Computed values

formula  space group  system  method  remark  result
HfSiO₄  Cmmm, No. 65  under biaxial strain of +1.2% in the (010) plane  mBJ  -  electron effective mass 0.58 m_e
Sc₂Hf₅ZrN₈  I4/mmm, No. 139  external pressure of 6 GPa  r²SCAN  -  change in volume -2.114 %
Bi₂WO₆  C2/m, No. 12  -  DD-RSH-CAM  -  computed band gap 3.48 eV
GeSnSTe  P4/mmm, No. 123  -  GGA-PBEsol  -  volume 25.3 Å³/atom
La₂NBr₂  P-3m1, No. 164  -  rev-vdW-DF2  -  density of states within about 0.2 eV of the Fermi level 0.390 states/eV per atom
Ba₆SnO₈  Fm-3m, No. 225  -  rigid-ion Morse (force field)  -  shear modulus (Hill average) 32.58 GPa; Young's modulus (Hill average) 82.28 GPa; elastic constant C11 117.9 GPa; elastic constant C12 27.80 GPa; elastic constant C44 26.17 GPa; Poisson's ratio (Hill average) 0.263
Zr12In2BiAs  Fm-3  -  GGA-PBEsol  doubtful: the average over energy may be far from the value at the Fermi level itself, and can even change the other way  density of states within about 0.4 eV of the Fermi level 1.156 states/eV per atom
RuRhAl₄  Cmmm, No. 65  -  GGA-PBEsol  -  volume 13.8 Å³/atom
VNb₆Au  Amm2, No. 38  -  PET-MAD-S 1.6 (machine-learned potential)  without LO-TO splitting  highest zone-center phonon 232 cm-1
MgCd₆S₃Se₄  R3m, No. 160  -  PET-OMAD-S (machine-learned potential)  -  elastic constant C44 37.60 GPa; Poisson's ratio (Hill average) 0.297; longitudinal speed of sound in a polycrystal 4.297 km/s; transverse speed of sound in a polycrystal 2.310 km/s; elastic Debye temperature 278.7 K
GeTa₄C₄Sn  I-4, No. 82  -  r²SCAN  -  density 9.920 g/cm³; mean distance to the nearest neighbour 2.127 Å; lattice constant a 7.941 Å; lattice constant c 5.114 Å; mean distance from the Ta site to its 3 nearest neighbours 2.085 Å
Ag2Ta2Se5S  Cm  +2% uniaxial strain along [010]  GGA-PBEsol  -  volume 20.4 Å³/atom
K₇Ag₅Sb₄O₁₆  P2, No. 3  -  r²SCAN  doubtful  hole mass (harmonic mean over directions) 2.321 m_e
YOs₂GeP  I4mm, No. 107  -  MACE-MPA-0 (machine-learned potential)  -  volume 16.9 Å³/atom
CSe2  Pbcn  -  HSE06+BSE  -  binding energy of the lowest direct exciton 1.937 eV
Sc₂Hf₂Pd₉Pt₃  C2/m, No. 12  -  PET-OMat-S (machine-learned potential)  -  elastic Debye temperature 323.5 K